{"compound": "(100) yavapaiite-type BaZr(PO4)2 surface", "system": "terminated by O over O and P, from the bulk band edges", "method": "r²SCAN", "E_vac − E_VBM [eV]": 9.61}
{"compound": "(10-10) hexagonal CrSi2 surface", "system": "terminated by half a layer of Cr over 2 Si, from the bulk band edges", "method": "HSE06", "E_vac − E_VBM [eV]": 4.17}
{"compound": "(110) Mg3CdTe4 surface", "space_group": "#215", "system": "terminated by MgCdTe2 over Mg2Te2, from the bulk band edges", "method": "HSE06", "E_vac − E_VBM [eV]": 6.29}
{"compound": "(210) Sr6ZrO8 surface", "space_group": "#225", "system": "terminated by O over Sr4O2, from the bulk band edges", "method": "r²SCAN", "E_vac − E_VBM [eV]": 4.18}